| formula | space group | case | method | remark | result |
|---|---|---|---|---|---|
| InGaZnO4 (amorphous, low density, 5.24 g/cm³) | - | O atom (neighbours Zn at 1.91 Å (which has 4 O), In at 2.06 Å (5 O), In at 2.10 Å (5 O); 2.82 Å from the defect) at interstitial H (charge -1; as H on metal; nearest metals Zn at 1.6 Å, In at 2.0 Å, Ga at 2.9 Å, Ga at 3.1 Å and In at 3.3 Å) | LAK on r²SCAN geometries | such values missed their lab check; a learned potential made the glass; usually not the lowest form at this charge; the sign means little, as η is near 1 | quadrupole coupling C_Q of ¹⁷O 2.08 MHz; field-gradient asymmetry η 0.96 |
| OH-terminated α-cristobalite SiO2(101) bearing 4.9 single Si–OH groups per square nanometer | - | Hf atom (in C4H14HfN3; bonded to 3 N, and to 2 O of the surface) of the adsorbed product of the step O-Hf(C5H5)(NMe2)2* + NH3 → O-Hf(NH2)(NMe2)2* + CpH (earlier: HfCp(NMe2)3 binds at O-H and loses NMe2 as HNMe2), surface coverage 0.61 nm⁻² | r²SCAN ΔSCF on r²SCAN+rVV10 geometries | not checked against measurements; the product may have lower forms; less sure for a transition metal in a compound | core-level Hf 4f7/2 binding-energy shift (relative to Hf bonded to 3 N and 5 C in gaseous HfCp(NMe2)3) 0.64 eV; initial-state part of the Hf 4f7/2 shift (relative to Hf bonded to 3 N and 5 C in gaseous HfCp(NMe2)3) 0.82 eV; final-state (screening) part of the Hf 4f7/2 shift (relative to Hf bonded to 3 N and 5 C in gaseous HfCp(NMe2)3) -0.18 eV |
| the reaction BC* → B* + C* on Si-terminated tetragonal MoSi2(112) | - | - | rev-vdW-DF2 | the saddle has no imaginary mode on a rigid slab; the surface itself rearranges | B-C distance in the transition state (breaking bond) 2.06 Å; net Bader charge on the adsorbate in the transition state -3.36 e; zero-point correction to the forward barrier -0.05 eV |
| Mo (molybdenum) | Im-3m | strained along the (100) plane normal, no lateral cell relaxation | DFT (r2SCAN) | - | longitudinal modulus (at small strain) 487 GPa |